When an O atom (bonded to C and Ta; one of 5 alike) of intact adsorbed Ta(OEt)5 on α-cristobalite SiO2(101) with 4.9 single silanols per nm² (coverage 0.61 per nm²) is calculated with r2SCAN ΔSCF on r2SCAN+rVV10 geometries (remark: its lab check passed, but had no case like this), the oxygen 1s ionisation energy referred to the adsorbate-free surface's vacuum level after calibration against a single measured line is 536.51 eV, the O 1s binding energy shift relative to the substrate peak is -1.46 eV, the ΔBE_initial(O 1s) vs. substrate peak is -0.59 eV and the final-state contribution to the O 1s core-level shift relative to the substrate peak is -0.87 eV.

We ran r2SCAN ΔSCF on r2SCAN+rVV10 geometries on a surface O atom (bonded to H and 2 Al, and to Hf of the adsorbate; 0.1 Å above the adsorbate-free surface's top heavy atom; one of 2 alike) beside the adsorbed product of the step O-H* + Hf(OMe)4 → O-Hf(OMe)3* + MeOH on hydroxylated α-Al₂O₃(0001) (15.3 bridging OH/nm²) (coverage 0.73 per nm²) (remark: its lab check passed, but had no case like this; the product may have lower forms) and found that its oxygen 1s ionisation energy referred to the adsorbate-free surface's vacuum level after calibration against a single measured line is 536.29 eV, its O 1s binding energy shift relative to the substrate peak is 2.05 eV, its ΔBE_initial(O 1s) vs. substrate peak is 1.49 eV and its final-state contribution to the O 1s core-level shift relative to the substrate peak is 0.56 eV.

We ran r2SCAN ΔSCF on r2SCAN+rVV10 geometries on an O atom (in CO; bonded to C) of the adsorbed product of the step Ru(dmbd)(CO)3 → Ru(dmbd)(CO)2* + CO* (dmbd = 2,3-dimethylbutadiene) on bare Rh(111) surface (coverage 1.01 per nm²) (remark: its lab check passed, but had no case like this; the product may have lower forms) and found that its Fermi-referenced O 1s XPS binding energy calibrated to a single measured peak is 530.40 eV.

We ran PBEsol ΔSCF on r2SCAN geometries on an O atom (bonded to 2 Al at 1.78 to 1.80 Å and 1 Ti at 2.03 Å; 3.0 Å from the defect's centre; 2.1 Å into the amorphous Al2O3 from the electrode's outer plane) at an N vacancy (in the electrode's outer plane) in a stack of amorphous Al₂O₃ capacitor with TiN(001) electrodes and 5.2 excess O atoms per nm² (remark: atoms' shifts narrowly missed their lab check; one small model of the interface; the stack has a lower, rebuilt form; includes a wider rearrangement of the stack; atoms move off their sites; the oxide's binding energies are probably too high) and found that its XPS binding energy of O 1s with respect to the Fermi level, calibrated to a single experimental line is 531.15 eV.

When a surface O atom (bonded to 3 Hf, and to Si of the adsorbate; 1.1 Å below the adsorbate-free surface's top heavy atom) beside intact adsorbed SiH3(NiPr2) on hydroxylated monoclinic HfO₂(1̄11) surface (2.3 terminal OH/nm², 2.3 bridging OH/nm²) (coverage 0.76 per nm²) is calculated with PBEsol ΔSCF on r2SCAN+rVV10 geometries (remark: its lab check passed, but had no case like this), the oxygen 1s ionisation energy referred to the adsorbate-free surface's vacuum level after calibration against a single measured line is 536.04 eV and the O 1s binding energy shift relative to the substrate peak is 0.69 eV.

When the mean line of the regular O atoms inside the amorphous SiO2 in a stack of (001)Si/SiO₂ structure (model no. 3) is calculated with r2SCAN ΔSCF on HSE06 geometries (remark: one small model of the interface), the O 1s binding energy relative to the Si valence band maximum, calibrated to one experimental peak is 532.62 eV.

We ran RPBE ΔSCF on r2SCAN+rVV10 geometries on a surface O atom (bonded to H and 3 Ti; donating an H bond to O, donating an H bond to S; 0.1 Å below the adsorbate-free surface's top heavy atom) beside reacted MeSO3H (split into CH3O3S (with no bond to the surface) and H (on O)) on (111) face of TiN with a full O adlayer, one-third H-capped, occupying the positions of the missing next N layer (coverage 1.08 per nm²) (remark: its lab check passed, but had no case like this; an idealized termination; other products may be lower) and found that its Fermi-referenced O 1s XPS binding energy calibrated to a single measured peak is 531.26 eV.

We ran HSE06 ΔSCF on r2SCAN+rVV10 geometries on a surface O atom (bonded to Ga, Zn and In, and to Ga of the adsorbate; 1.7 Å below the adsorbate-free surface's top heavy atom) beside intact adsorbed GaCl3 on bare a-InGaZnO₄ (coverage 0.86 per nm²) (remark: its lab check passed, but had no case like this; one small patch, and a learned potential made the glass; partly dissociated, with a bond stretched by over 18%) and found that its oxygen 1s ionisation energy referred to the adsorbate-free surface's vacuum level after calibration against a single measured line is 536.74 eV and its O 1s binding energy shift relative to the substrate peak is 0.69 eV.

We ran r2SCAN ΔSCF on r2SCAN+rVV10 geometries on a surface O atom (bonded to 2 Ir, and to Si of the adsorbate; 0.5 Å above the adsorbate-free surface's top heavy atom) beside intact adsorbed SiH2 on Ir(111), with a quarter layer of O in fcc hollows (2×2) (coverage 0.98 per nm²) (remark: its lab check passed, but had no case like this; at best metastable, as a reacted form is lower; a bond of the surface opens) and found that its Fermi-referenced O 1s XPS binding energy calibrated to a single measured peak is 529.71 eV.

When an O atom (bonded to 1 Si at 1.62 Å and 1 Ti at 1.84 Å with an angle of 133°; 2.0 Å into the amorphous SiO2 from the electrode's outer plane) in a stack of MIM capacitor with TiN(001) electrodes, amorphous HfO₂ and amorphous SiO₂ dielectrics and 1.7 added O per nm² is calculated with r2SCAN ΔSCF (remark: atoms' shifts narrowly missed their lab check; one small model of the interface; the oxide's binding energies are probably too high), the XPS binding energy of O 1s with respect to the Fermi level, calibrated to a single experimental line is 530.31 eV.

When an O atom (bonded to C, and to 2 Mo of the surface) of intact adsorbed acetylacetone (enol) on O-covered Mo(110) (0.50 ML, threefold sites, 2×1) (coverage 0.89 per nm²) is calculated with PBEsol ΔSCF on r2SCAN+rVV10 geometries (remark: its lab check passed, but had no case like this; at best metastable, as a reacted form is lower), the Fermi-referenced O 1s XPS binding energy calibrated to a single measured peak is 532.17 eV.

We ran r2SCAN ΔSCF on an O atom (bonded to 1 H at 0.97 Å, 1 Ti at 2.06 Å and 1 Zr at 2.12 Å; bonded to the added H; 1.9 Å into the monoclinic ZrO2(010) from the electrode's outer plane) at interstitial H (2.0 Å into the monoclinic ZrO2(010) from the electrode's outer plane) in a stack of metal-insulator-metal stack of monoclinic (010) ZrO₂ with (001) TiN electrodes and an additional oxygen dose of 5.5 × 10¹⁴ atoms/cm² (remark: atoms' shifts narrowly missed their lab check; one small model of the interface; the oxide's binding energies are probably too high) and found that its XPS binding energy of O 1s with respect to the Fermi level, calibrated to a single experimental line is 531.73 eV.

When an O atom (in C3H7O; bonded to C, and to Si of the surface) of reacted acetone (turned into C3H7O (with H from the slab, on Si)) on Si(100)-(2×1), with one H on each dimer atom (coverage 0.85 per nm²) is calculated with r2SCAN ΔSCF on r2SCAN+rVV10 geometries (remark: other products may be lower), the oxygen 1s ionisation energy referred to the adsorbate-free surface's vacuum level after calibration against a single measured line is 536.08 eV.

When a surface O atom (bonded to 3 Zn; accepting an H bond from O; 1.6 Å below the surface's top heavy atom; one of 4 alike) of hydroxylated wurtzite ZnO(10-10), with 3.0 terminal OH, 3.0 bridging OH and 3.0 H2O per nm² is calculated with HSE06 ΔSCF on r2SCAN+rVV10 geometries, the O 1s core ionization energy (vacuum-level reference, calibrated using one measured peak) is 534.70 eV and the O 1s binding energy shift relative to the substrate peak is -0.25 eV.

We ran r2SCAN ΔSCF on an O atom (bonded to 1 Al at 1.76 Å and 2 Hf at 2.03 to 2.08 Å; bonded to the added Al; 4.0 Å into the amorphous HfO2 from the electrode's outer plane) at Al on Hf's site (3.1 Å into the amorphous HfO2 from the electrode's outer plane) in a stack of amorphous HfO₂ capacitor with TiN(001) electrodes and 5.2 excess O atoms per nm² (remark: atoms' shifts narrowly missed their lab check; one small model of the interface; the stack has a lower, rebuilt form; includes a wider rearrangement of the stack; the oxide's binding energies are probably too high) and found that its XPS binding energy of O 1s with respect to the Fermi level, calibrated to a single experimental line is 529.66 eV.

We ran PBEsol ΔSCF on r2SCAN+rVV10 geometries on a surface O atom (bonded to 2 Zr, and to Hf of the adsorbate; 0.3 Å below the adsorbate-free surface's top heavy atom) beside the adsorbed product of the step O-H* + HfCl4 → O-HfCl3* + HCl on hydroxylated monoclinic ZrO₂ (001) facet with 7.5 μ-OH groups per nm² (coverage 0.93 per nm²) (remark: its lab check passed, but had no case like this; the product may have lower forms) and found that its oxygen 1s ionisation energy referred to the adsorbate-free surface's vacuum level after calibration against a single measured line is 535.38 eV and its O 1s binding energy shift relative to the substrate peak is 0.25 eV.

We ran r2SCAN ΔSCF on r2SCAN+rVV10 geometries on a surface O atom (bonded to 2 Ti and 4 Sr; 1.9 Å below the surface's top heavy atom; one of 8 alike) of bare tetragonal SrTiO3(001), TiO2-ended (remark: its lab check passed, but had no case like this; the real surface's full reconstruction is left out) and found that its O 1s core ionization energy (vacuum-level reference, calibrated using one measured peak) is 534.76 eV, its O 1s binding energy shift relative to the substrate peak is 0.61 eV, its ΔBE_initial(O 1s) vs. substrate peak is 0.45 eV and its final-state contribution to the O 1s core-level shift relative to the substrate peak is 0.16 eV.

We ran r2SCAN ΔSCF on r2SCAN+rVV10 geometries on an O atom (bonded to C and Si, and to Cu of the surface; one of 2 alike) of intact adsorbed Si(nPr)(OMe)3 on bare Cu(111) (coverage 0.67 per nm²) (remark: its lab check passed, but had no case like this) and found that its Fermi-referenced O 1s XPS binding energy calibrated to a single measured peak is 532.80 eV.